Calculated properties

Within HSE06, the (11-20) facet of hafnium zirconium nitride (HfZrN) (P3m1) (4.8 Å thick film) is found to have a workfunction of 3.2 eV.

Within r2SCAN+SOC, the (110) surface of CaMgLa2 (P4mm) (7.8 Å film) is found to have a workfunction of 2.9 eV.

A Ta atom occupying a vanadium lattice site (Ta_{V}) in vanadium ruthenium silicide (VRu2Si) (P4/mmm) (1-in-8 replacement) was studied in HSE06, where its average DOS within approximately ±0.4 eV of the Fermi level equals 0.094 states/eV per atom, its spin polarization near the Fermi level equals 70.75 % and its maximum local spin moment equals 1.491 Bohr magnetons.

Within HSE06, the Ru-Co-Cu compound RuCoCu2 (P4/mmm) is found to have a calculated E_gap of 0.0 eV.

Within PBEsol, neutral interstitial Cl (Cl_{i}) in lithium silver manganese chloride (Li2AgMnCl6) (P1) (30-atom supercell) is found to have a M_tot per cell of 11 Bohr magnetons and a maximum local spin moment of 3.541 Bohr magnetons.

A neutral La-on-Ag antisite in La5AgSn2 (I4/mmm) (32-atom cell) was studied in r2SCAN, where its average outward breathing displacement of the defect's nearest neighbours equals 0.092 Å and its largest atomic shift in the host crystal equals 0.280 Å.

Within vdW-DF2, Rb2K2Zn2SiGe (Amm2) is found to have a cell volume per atom of 35 A^3/atom.

A neutral Pd vacancy (V_{Pd}) (5-fold site) in yttrium palladium rhodium germanide (Y2Pd3RhGe4) (P-4m2) (40-atom supercell) was studied in HSEsol, where its average DOS within approximately ±0.4 eV of the Fermi level equals 0.386 states/eV per atom.